r²SCAN run on rock-salt MgO, fluorine-on-oxygen substitution (F(O)), in the q = +1 charge state (remark: such values missed their lab check, which had only other elements; the frozen core may make Mg's shifts 10 to 20% too large) finished: initial-state chemical shift of the Mg 2p binding energy with respect to the defect-free host, averaged over 6 atoms located 2.2 Å from the center of the defect = 0.70 eV